DFT results

hcp Co [P6₃/mmc, #194], V_Co migration, path: a nearest-neighbour hop in the basal plane
functional: PBEsol
remark: the same calculation in RPBE missed its lab check
lowest principal value of the saddle's elastic dipole less the ground state's orientation average (positive if it expands the crystal): -2.0 eV
middle principal value of the saddle's elastic dipole less the ground state's orientation average (positive if it expands the crystal): 2.4 eV
highest principal value of the saddle's elastic dipole less the ground state's orientation average (positive if it expands the crystal): 6.1 eV

interstitial H at the Al₃Sc(111)/Ti(0001) coincidence interface, solute coverage 1 atom per 0.87 nm², 1:4 coincidence cell, 0° rotation, Ti strained -1.6% and -1.6%
functional: r²SCAN
remark: not checked against measurements; an idealized interface, with no sites tried inside the Ti
segregation energy from an interstitial site in bulk Al3Sc (negative if bound) (most stable site): -1.48 eV